DFT results

With r2SCAN, we obtain for CaTiP2O8 (C2/m, #12) (+2.4% biaxial strain in the (100) plane) a median optical transition energy of 9.074 eV, a strain-induced change in total energy of 8.043 meV/atom and an average in-plane stress (σxx + σyy)/2 (tensile > 0) of 4.619 GPa.

Calculations on Fe2PdMn6 (C2/m, #12) (-0.8% biaxial strain in the (001) plane) with r2SCAN (remark: not the ground state; doubtful) yield a magnetization M of 0.27 μ_B/atom.

Calculations on In2Al3AsP4 (R3m, #160) (+1.6% biaxial strain in the (0001) plane) with HSE06 yield a calculated band gap of 1.63 eV.

Calculations on CuBGe4N4 (P-43m, #215) with PET-MAD-S 1.6+D3(BJ) (machine-learned potential) (remark: without LO-TO splitting) yield a highest Γ-point phonon frequency of 1149 cm^-1.

Calculations on Mg3CdAg2 (P4/mmm, #123) with SevenNet-0 (machine-learned potential) (remark: doubtful: it relaxed to a cell whose proportions differ from the given one's by over 8%) yield a B0 of 52 GPa.

Calculations on C8H20Cl4Se2Sn (P2_1/c, #14) (at 0.5 GPa) with HSE06+D3(BJ) yield a calculated smallest valence-to-conduction band gap at the same k-point of 3.715 eV and a reciprocal of the direction-averaged inverse hole effective mass of 2.801 m0.

With BEEF-vdW, we obtain for Ti2TaIr (Ama2, #40) a DOS within ~0.2 eV of EF of 1.063 states/eV per atom.

Calculations on EuSrTi2O6 (I-42m, #121) with LDA yield a DOS within ~0.2 eV of EF of 1.019 states/eV per atom, a spin polarization around the Fermi energy of 87.18 % and a maximum atom-resolved spin moment of 6.519 μ_B.

With optB88-vdW, we obtain for CrCu2 (I4/mmm) (remark: not the ground state; doubtful) a formation energy of 0.24 eV per atom.

Calculations on LaZn3Al (I4mm, #107) with LDA yield a DOS within ~0.2 eV of EF of 0.443 states/eV per atom.

Calculations on Pb2FeMoO6 (P4/mmm, #123) with r2SCAN (remark: doubtful) yield a formation energy of -1.67 eV per atom.

Calculations on InPbIO6 (P312, #149) with LDA yield a formation energy of -1.11 eV per atom.

With PET-MAD-S 1.6+D3(BJ) (machine-learned potential), we obtain for CdHg3Se2Te2 (Cmm2, #35) a B0 of 44 GPa.

With optB88-vdW, we obtain for Ta2CoSi2 (P4/mbm) a volume of 14.3 Å3/atom.

With PBEsol, we obtain for Ti4TaC5 (I4/m) a DOS within ~0.2 eV of EF of 0.225 states/eV per atom.

Calculations on Sn3NO4F3 (R3, #146) with HSE06 yield a calculated band gap of 2.89 eV.